Computed values

r²SCAN+rVV10 run on FeTb7I12(10-10) surface [R-3], terminated by I over I, I, Tb, I, Tb, I, I, Tb and TbFe finished: I surface-atom displacement along the outward normal, referenced to the slab center = -0.06 angstrom
r²SCAN run on Nb12O29 [C2/m], (001) surface, ending in 2 O over O, 2 O and 3 Nb finished: O surface-atom displacement along the outward normal, referenced to the slab center = -0.10 angstrom
r²SCAN run on TiInCoS3(10-1) surface [P2_1/m], terminated by In over S finished: In surface-atom displacement along the outward normal, referenced to the slab center = -0.15 angstrom
r²SCAN run on Nb3As(001) surface [P4_2/n], terminated by Nb (out of NbAs) over As (out of NbAs) and 2 Nb finished: Nb surface-atom displacement along the outward normal, referenced to the slab center = -0.37 angstrom
r²SCAN+U run on NH4NaMnP2O7·3H2O(010) surface [Cc], terminated by H over 2 H finished: H surface-atom displacement along the outward normal, referenced to the slab center = 0.30 angstrom
r²SCAN run on calcium magnesium nitride (CaMg2N2) [P-3m1], (10-11) surface plane, terminated by Mg over N finished: Mg surface-atom displacement along the outward normal, referenced to the slab center = -0.14 angstrom
r²SCAN run on BaPdAs2 [Cmcm], (010) surface, ending in As over Ba finished: As surface-atom displacement along the outward normal, referenced to the slab center = -0.23 angstrom
r²SCAN run on Li3SbS3 [Pna21], (100) surface, ending in S over Li finished: S surface-atom displacement along the outward normal, referenced to the slab center = -0.03 angstrom